DFT results

(11-20)-oriented Be1 O4 Si1 Zn1 surface [#148] by r2SCAN meta-GGA → ionization energy 7.27 eV
(0 1 0)-oriented B1 Cu1 S2 surface [#33] by r2SCAN meta-GGA → ionization energy 5.54 eV
(0 1 0)-oriented Cs2 Hf1 O3 surface [#64] by r2SCAN meta-GGA → ionization energy 3.76 eV
(1 0 0)-oriented Cd1 Ge2 P4 Zn1 surface [#82] by r2SCAN meta-GGA → ionization energy 5.20 eV
(1 0 1)-oriented Cs1 F1 Hf1 O2 surface [#123] by r²SCAN+rVV10 → ionization energy 5.53 eV
(01-18)-oriented Ca2 Hf1 N4 Sn1 surface [#166] by r²SCAN+rVV10 → ionization energy 3.73 eV
CaMg4SnBi2 [R-3m], (10-14) surface by r2SCAN meta-GGA → ionization energy 3.75 eV
(11-20)-oriented Cd5 S1 Te4 surface [#160] by r2SCAN meta-GGA → ionization energy 5.63 eV